Calculated properties

With LAK on r²SCAN geometries, we obtain for an O atom (bonded to 3 In and 1 Zn at 1.91 to 2.29 Å) in amorphous-phase InGaZnO₄ (pristine, quenched model 6) (remark: such values missed their lab check; a learned potential made the glass) an electric quadrupole coupling constant C_Q of the O-17 nucleus of -1.90 MHz.